DFT results

When the point defect Te$_{Sb}$ in Ca$_4$SSb$_2$ (space group No. 122) (1 of 8 replaced) is calculated with HSE06, the lattice constant a is 9.133 Å, the lattice constant c is 9.767 Å, the mean distance from the doped site to its 8 nearest neighbours is 3.312 Å and the change in volume per atom is 2.220 %.
We ran N12 on the (1 1 0) facet of Al$_4$IrNi$_2$Rh (space group No. 123) (thickness t = 4.1 Å) (remark: doubtful) and found that its density of states within about 0.2 eV of the Fermi level is 0.502 states/eV per atom.
When In3Au (space group Fm-3m) is calculated with rSCAN (remark: doubtful: it includes the strain energy of another functional's geometry), the energy of formation is 0.01 eV/atom.
When a nanosheet of Hf$_2$Se$_3$TaTe$_3$ (space group No. 8) (1 monolayer) is calculated with HISS, the calculated band gap is 0.00 eV.
We ran r2SCAN on the point defect Pt$_{V}$ in kagome-staircase Ni$_3$O$_8$V$_2$ (1 of 4 replaced) and found that its net spin moment of the cell is 11 μB and its largest spin moment on one atom is 1.602 μB.
We ran HSE06 on the (1 1 0) facet of V$_4$W$_5$ (space group No. 139) (thickness t = 13.0 Å) (remark: doubtful: it includes the strain energy of another functional's geometry) and found that its surface energy is 3.32 J/m2.
When a nanosheet of Te$_6$TiZr$_2$ (space group No. 12) (1 monolayer) is calculated with r2SCAN+D3(BJ), the density of states within about 0.2 eV of the Fermi level is 0.304 states/eV per atom.
We ran LDA on the point defect Ir$_{Co}$ in AlCoRuTa (space group No. 216) (1 of 8 replaced) (remark: doubtful: it includes the strain energy of another functional's geometry) and found that its substitution energy is -0.57 eV.